First-principles data

* V_O near the orthorhombic HfO2(100)/amorphous SiO2 interface, at a depth of 3.0 Å in amorphous SiO2 from interface 1, 2-fold coordinated by Si: HISS (remark: one site in one model; shallow levels aren't counted) preferred charge state with EF at the top of the valence band of orthorhombic HfO2 2 e, favored charge state at EF = EC of orthorhombic HfO2 0.00 e